Computed values

carbon (Fd-3m, #227), tellurium at a substitutional site (TeC) by HSE06 (remark: this charge state isn't settled) -> shortest Te–C separation, defect charge +1 1.89 angstrom, off-centre displacement of the Te atom at charge +1 0.13 angstrom, shortest Te–C separation, defect charge 0 1.91 angstrom, off-centre displacement of the Te atom at charge 0 0.23 angstrom, shortest Te–C separation, defect charge -1 1.98 angstrom, off-centre displacement of the Te atom at charge -1 0.57 angstrom